DFT results

With DFT (r2SCAN), we obtain for InCu$_{4}$Sc (space group F-43m, cubic) a net spin moment of 0.0 μ_B/atom.
Calculations on BaSe (space group Pm-3m, cubic) with r²SCAN+rVV10 yield a net spin moment of 0.0 μ_B/atom.
Calculations on InOF (space group Fddd, orthorhombic) with DFT-PBEsol yield a net spin moment of 0.0 μ_B/atom.
With DFT (r2SCAN), we obtain for Ni$_{3}$Ca (space group R-3m, rhombohedral) a net spin moment of 0.3 μ_B/atom.
Calculations on antiperovskite ZnNi$_{3}$C with r²SCAN+rVV10 yield a net spin moment of 0.0 μ_B/atom.
With DFT (r2SCAN), we obtain for ZnIrLa (space group Pnma, orthorhombic) a net spin moment of 0.0 μ_B/atom.
With r²SCAN+rVV10, we obtain for ThNH (space group F-43m, cubic) a net spin moment of 0.0 μ_B/atom.
With DFT (r2SCAN), we obtain for CaNH (space group Pnma, orthorhombic) a net spin moment of 0.0 μ_B/atom.
Calculations on PbCs$_{2}$B$_{6}$O$_{12}$ (space group R-3c, rhombohedral) with r²SCAN+rVV10 yield a net spin moment of 0.0 μ_B/atom.
With DFT (r2SCAN), we obtain for BaB$_{2}$O$_{4}$ (space group Pbcn, orthorhombic) a net spin moment of 0.0 μ_B/atom.
With r²SCAN+D4, we obtain for TiNF (space group I41md) a net spin moment of 0.0 μ_B/atom.
With r²SCAN+rVV10, we obtain for HfSiSe (space group P4/nmm, tetragonal) a net spin moment of 0.0 μ_B/atom.